Q: What does Stillinger-Weber (force field) give for Hg2CdSeTe2 (P3m1)?
A: The softest optical mode frequency at q = 0 (negative if unstable) is 34.35 1/cm.

Task: estimate the PET-OMAD-S (machine-learned potential) result for Sc₂TiNbGe₂ (P4̄m2, No. 115).
Answer: softest optical mode frequency at q = 0 (negative if unstable) 118.9 1/cm

Task: estimate the SOGGA result for Hg₅ZnS₂Te₄ (P3m1, No. 156).
Answer: softest optical mode frequency at q = 0 (negative if unstable) 13.54 1/cm

Task: estimate the MACE-MPA-0 (machine-learned potential) result for CuNiS₂ (P6₃/mmc, No. 194).
Answer: softest optical mode frequency at q = 0 (negative if unstable) 39.67 1/cm

Task: estimate the PET-OMat-S (machine-learned potential) result for Cs2RbIrF6 (I4/m).
Answer: softest optical mode frequency at q = 0 (negative if unstable) 34.47 1/cm

Task: estimate the r²SCAN result for RTP (RbTiPO₅) (at 10 GPa).
Answer: softest optical mode frequency at q = 0 (negative if unstable) 39.21 1/cm, orientationally averaged electronic relative permittivity εr,∞ 3.571 and long-wavelength refractive index n∞ averaged over polarisation directions 1.890
As measured, RbTiPO5 (Pna21) at ambient pressure has a refractive index of 1.8053 (single crystal, at 610.4 nm, middle principal value, 298 K).

Q: What does r2SCAN+D3(BJ) give for C₆H₁₂N₄O₈Sn (P1̄, No. 2)?
A: The softest optical mode frequency at q = 0 (negative if unstable) is 15.12 1/cm, the orientationally averaged electronic relative permittivity εr,∞ is 2.560 and the long-wavelength refractive index n∞ averaged over polarisation directions is 1.600.

Q: What does GGA-PBEsol give for LiAuZn₂Ge (I4mm, No. 107)?
A: The softest optical mode frequency at q = 0 (negative if unstable) is 77.78 1/cm.